DFT results

Calculations on NpSc<sub>2</sub>Cs<sub>3</sub>S<sub>6</sub> (C2/m, #12) with r2SCAN+rVV10 yield an energy offset ΔE to the next same-spin valence band of 0.00 eV.